Within DFT-r2SCAN, monoclinic Sr23MgZr4O32 [Cm] (spin polarization neglected) is found to have a crystallographic density Dx of 4.68 g/cm^3 and a cohesive energy (E_coh) of 5.75 eV atom⁻¹.